First-principles data

Formula	Theory	Remark	Result
Ga diffusion along the Σ5 (210)[001] symmetric tilt grain boundary in fcc Rh	r2SCAN	this method missed its lab check	relative energy of substitutional Ga, referenced to the most stable Ga state there 0.00 eV; energy of substitutional Ga paired with an Rh-site vacancy, relative to the lowest-energy Ga state there 1.16 eV; relative energy of the Ga interstitial or interstitialcy, referenced to the most stable Ga state there 0.62 eV
Ga diffusion in bulk fcc Ir	r2SCAN	this method missed its lab check	relative energy of substitutional Ga, referenced to the most stable Ga state there 0.00 eV; energy of substitutional Ga paired with an Ir-site vacancy, relative to the lowest-energy Ga state there 1.55 eV